Calculated properties

DFT-r2SCAN gives Al substituting for Si at the Σ5 (310)[001] symmetric tilt grain boundary in fluorite CoSi2 (most stable site, one solute atom per 0.89 nm²) a shortest Al-Co distance from the solute of 2.46 Å, a shortest Al-Si distance from the solute of 2.55 Å, a net atomic charge of the Al solute (Bader) of 2.09 e and a Voronoi polyhedral volume of the Al solute atom of 15.1 Å³.